[mBEEF] Ni6Au3ZnCu2 [C2/m] (remark: doubtful: it includes the strain energy of another functional's geometry): enthalpy of mixing ΔH_mix from the P4/mmm end members Ni2AuZn and Ni2AuCu = -5.394 meV/atom